| crystal | symmetry | method | density ρ [g/cc] | decomposition energy ΔEd (compound minus competing phases) [meV/atom] |
|---|---|---|---|---|
| YCuO3 | Pbcm | r²SCAN+U | 5.51 | 39 |